Simulation summary

formula, symmetry, case, functional, remark, result
FeCo, P-6m2, "(11-20)-oriented surface, 6.1-Å-thick slab", DFT (PBE), doubtful, density of states within about 0.2 eV of the Fermi level 2.571 states/eV per atom
MoTaN2, P-3m1, "(10-10)-oriented surface, 10.0-Å-thick slab", DFT (PBE), -, density of states within about 0.2 eV of the Fermi level 0.421 states/eV per atom
tetragonal hafnium dihydride, -, -, optB88-vdW, -, density of states within about 0.2 eV of the Fermi level 0.165 states/eV per atom
Hf3Ge2, P4/mbm, "(100)-oriented surface, 10.7-Å-thick slab", DFT-LDA, -, density of states within about 0.2 eV of the Fermi level 0.918 states/eV per atom
tungsten digermanide, I4/mmm, "(100)-oriented surface, 8.4-Å-thick slab", DFT (PBEsol), -, density of states within about 0.2 eV of the Fermi level 0.528 states/eV per atom
FeCoB2, Pmn21, "(100) surface, 7.5 Å film", DFT (PBEsol), -, density of states within about 0.2 eV of the Fermi level 0.606 states/eV per atom; spin polarisation near the Fermi level -62.48 %; largest spin moment on one atom 1.940 μB
ordered Ta0.2Nb0.8Ru, C2/m, "(100)-oriented surface, 19.9-Å-thick slab", DFT (PBEsol), -, density of states within about 0.2 eV of the Fermi level 0.663 states/eV per atom
VWO4, Cmmm, "(100)-oriented surface, 13.3-Å-thick slab", DFT (PBE), -, density of states within about 0.2 eV of the Fermi level 0.388 states/eV per atom; spin polarisation near the Fermi level 50.52 %; largest spin moment on one atom 1.265 μB
PbS, -, "(001) film, about 12 Å thick, with Hg for the outermost Pb", optB86b-vdW, -, density of states within about 0.2 eV of the Fermi level 0.463 states/eV per atom
ZnMg2, P-62m, "(10-10)-oriented surface, 9.3-Å-thick slab", DFT (PBE), -, density of states within about 0.2 eV of the Fermi level 0.403 states/eV per atom
titanium monoselenide, Pnma, "(001)-oriented surface, 6.2-Å-thick slab", DFT-LDA, -, density of states within about 0.2 eV of the Fermi level 0.996 states/eV per atom
B2 YRh, Pm-3m, "(110) surface, 14.4 Å film", rev-vdW-DF2, -, density of states within about 0.2 eV of the Fermi level 0.652 states/eV per atom